According to HSE, tetragonal CdAl₂O₄ (P-42m) (fixed CdGa₂O₄ cell) has a calculated Eg^dir of 3.828 eV.

At the PET-MAD-S 1.6 (machine-learned potential) level, rhombohedral PbMgSeTe (R3m) shows a stiffness matrix element C44 of 25.84 GPa, a Voigt-Reuss-Hill Poisson ratio ν_VRH of 0.281, a longitudinal sound velocity vl (polycrystalline) of 3.444 km s⁻¹, a transverse acoustic velocity vT in polycrystalline form of 1.902 km s⁻¹ and a Debye characteristic temperature from elastic data of 208.4 K.

At the r2SCAN+D4 level, CsRb3AuBr3 (Amm2) shows an ε(0) of 5.1.

According to r²SCAN, orthorhombic CaB₂Se₄ (Cccm) (fixed CaB₂S₄ cell) (remark: without LO-TO splitting) has an ω_max(Γ) of 769 cm-1.